First-principles data

## LaPbAlTiO6 [P42/mmc, No. 131]
r2SCAN results
remark: doubtful
conduction-band effective mass: 1.47 m₀

## Li4SiGeO6 [Cm, No. 8], -2.4% uniaxial strain parallel to [001]
PBEsol results
conduction-band effective mass: 0.57 m₀

## AlGe2TaO6 [P4/mmm, No. 123]
PBEsol results
conduction-band effective mass: 0.24 m₀

## ScInN2 [R-3m], +4.5% uniaxial strain along [1-100]
revPBE results
conduction-band effective mass: 0.21 m₀

## Sr3Zr2HfO9 [P4/mmm, No. 123]
PBE results
conduction-band effective mass: 0.51 m₀

## Mg2CdZnO4 [Pm, No. 6], +1.6% equibiaxial strain in (001)
revPBE+D3(BJ) results
conduction-band effective mass: 0.25 m₀

## Ba2ScTaO6 [P4/mmm, No. 123], -3.6% biaxial strain parallel to (001), zero out-of-plane strain
PBEsol results
remark: doubtful
conduction-band effective mass: 0.41 m₀

## InGaO3 [R-3]
revPBE results
conduction-band effective mass: 0.17 m₀